First-principles data

With r2SCAN, we obtain for monoclinic PdSO₄ (C2/c, monoclinic) an electrons per atom (filled shells, Pd 4d) of 8.6, a band centre from the valence band top (filled shells, Pd 4d) of -1.43 eV, an electrons per atom (filled shells, S 3p) of 1.2, a band centre from the valence band top (filled shells, S 3p) of -7.76 eV, an electrons per atom (filled shells, O 2p) of 4.8 and a band centre from the valence band top (filled shells, O 2p) of -4.64 eV.

With r2SCAN, we obtain for cubic PdV₆Si (Pm3̄, cubic) an electrons per atom (filled shells, V 3d) of 4.0, a band centre from the Fermi level (filled shells, V 3d) of -1.65 eV, an electrons per atom (filled shells, Pd 4d) of 9.0, a band centre from the Fermi level (filled shells, Pd 4d) of -4.59 eV, an electrons per atom (filled shells, Si 3p) of 3.2 and a band centre from the Fermi level (filled shells, Si 3p) of -3.81 eV.

Calculations on tetragonal TiURa₂O₆ (I4/mmm, tetragonal) with r2SCAN+U yield an electrons per atom (filled shells, O 2p) of 5.0 and a band centre from the valence band top (filled shells, O 2p) of -4.02 eV.

With r2SCAN, we obtain for orthorhombic AuPd (Pmma, orthorhombic) an electrons per atom (filled shells, Pd 4d) of 9.4, a band centre from the Fermi level (filled shells, Pd 4d) of -1.96 eV, an electrons per atom (filled shells, Au 5d) of 9.7 and a band centre from the Fermi level (filled shells, Au 5d) of -3.87 eV.

Calculations on monoclinic YHoNBr₃ (C2/m, monoclinic) with r2SCAN+rVV10 yield an electrons per atom (filled shells, Br 4p) of 5.3 and a band centre from the valence band top (filled shells, Br 4p) of -2.60 eV.

Calculations on cubic RuFe₂Ta (F4̄3m, cubic) with r2SCAN yield an electrons per atom (filled shells, Ta 5d) of 4.0, a band centre from the Fermi level (filled shells, Ta 5d) of -3.19 eV, an electrons per atom (filled shells, Fe 3d) of 6.7, a band centre from the Fermi level (filled shells, Fe 3d) of -2.79 eV, an electrons per atom (filled shells, Ru 4d) of 7.4 and a band centre from the Fermi level (filled shells, Ru 4d) of -3.17 eV.

Calculations on monoclinic La₄SiPTe₂ (P2/m, monoclinic) with r2SCAN+rVV10 yield an electrons per atom (filled shells, La 5d) of 2.0, an electrons per atom (filled shells, La 4f) of 0.2, a band centre from the Fermi level (filled shells, La 4f) of -2.01 eV, an electrons per atom (filled shells, Si 3p) of 3.0, a band centre from the Fermi level (filled shells, Si 3p) of -1.29 eV and an electrons per atom (filled shells, P 3p) of 3.8.

Calculations on rhombohedral MgSbF₆ (R3̄, rhombohedral) with r2SCAN yield an electrons per atom (filled shells, Sb 5s) of 1.3, a band centre from the valence band top (filled shells, Sb 5s) of -7.11 eV, an electrons per atom (filled shells, Sb 5p) of 0.9, a band centre from the valence band top (filled shells, Sb 5p) of -7.43 eV, an electrons per atom (filled shells, F 2p) of 5.7 and a band centre from the valence band top (filled shells, F 2p) of -5.52 eV.